Q: What does r²SCAN+rVV10 give for YBr3 (R-3)?
A: The bulk modulus is 13 GPa.

Q: What does r²SCAN give for PrRhGe3 (I4mm)?
A: The bulk modulus is 107 GPa.

Q: What does r²SCAN give for Zr4InGe (P4/mcc)?
A: The bulk modulus is 112 GPa.

Task: estimate the r²SCAN result for Hf3Ga2Sb (Pbcm).
Answer: bulk modulus 129 GPa

Task: estimate the r²SCAN result for ScHfZr2P4 (P2/m).
Answer: bulk modulus 134 GPa

Task: estimate the r²SCAN+rVV10 result for SrCaSb4 (Pm).
Answer: bulk modulus 35 GPa

Task: estimate the r²SCAN result for Mg2MnIn3S8 (C2/m).
Answer: bulk modulus 71 GPa

Q: What does r²SCAN give for Y3Zn4Ga2 (C2/m)?
A: The bulk modulus is 78 GPa.

Task: estimate the r²SCAN+rVV10 result for C3H9ClN4O7 (P-1).
Answer: bulk modulus 18 GPa

Q: What does r²SCAN give for CsH2F3 (P212121)?
A: The bulk modulus is 11 GPa.

Task: estimate the r²SCAN result for Cs2NaTlF6 (Fm-3m).
Answer: bulk modulus 39 GPa

Task: estimate the r²SCAN result for KTl(CN)4 (I41/a).
Answer: bulk modulus 10 GPa

Task: estimate the r²SCAN result for Y3Fe4B4C3 (I4/mmm).
Answer: bulk modulus 123 GPa

Q: What does r²SCAN give for NdOs2Si2 (I4/mmm)?
A: The bulk modulus is 157 GPa.

Q: What does r²SCAN+rVV10 give for C12H17NO4 (C2/c)?
A: The bulk modulus is 21 GPa.

Q: What does r²SCAN give for Er2Au2In (P4/mbm)?
A: The bulk modulus is 95 GPa.

Q: What does r²SCAN give for Sc4PdGa3 (Pmm2)?
A: The bulk modulus is 89 GPa.

Task: estimate the r²SCAN result for Sn(SO4)2 (P21/c).
Answer: bulk modulus 53 GPa

Q: What does r²SCAN+rVV10 give for PbZrO3 (R-3)?
A: The bulk modulus is 51 GPa.
Measurements on PbZrO3 (orthorhombic (I), Pbam) find a bulk modulus of 154 GPa (Birch-Murnaghan fit with K' fixed at 4, high-pressure X-ray diffraction).

Task: estimate the r²SCAN result for UGa3 (Pm-3m).
Answer: bulk modulus 92 GPa
Experimentally, UGa3 (Pm-3m) has a bulk modulus of 99 GPa (AuCu3 type).

Q: What does r²SCAN give for La4Co (I41/amd)?
A: The bulk modulus is 30 GPa.

Q: What does r²SCAN give for MnMoN2 (P63/mmc)?
A: The bulk modulus is 261 GPa.

Task: estimate the r²SCAN result for Ga2Ti2O7 (P21/c).
Answer: bulk modulus 87 GPa

Q: What does r²SCAN give for Nb2Cr3B4 (P21/c)?
A: The bulk modulus is 294 GPa.

Task: estimate the r²SCAN result for Ca2Fe6P5 (I4/mmm).
Answer: bulk modulus 67 GPa

Q: What does r²SCAN+rVV10 give for Ag2HgSnTe4 (I-42m)?
A: The bulk modulus is 44 GPa.

Q: What does r²SCAN+rVV10 give for BaMgAgBi2 (I-4m2)?
A: The bulk modulus is 43 GPa.

Task: estimate the r²SCAN result for HfPN3 (C2/c).
Answer: bulk modulus 214 GPa

Task: estimate the r²SCAN+rVV10 result for Tb6NiBr10 (P-1).
Answer: bulk modulus 24 GPa

Q: What does r²SCAN+U give for AgMo(SO4)2 (C2/m)?
A: The bulk modulus is 44 GPa.

Task: estimate the r²SCAN result for Ca8Pt2Sb (C2/m).
Answer: bulk modulus 34 GPa

Task: estimate the r²SCAN result for Hf3Mn2In3 (P-62m).
Answer: bulk modulus 94 GPa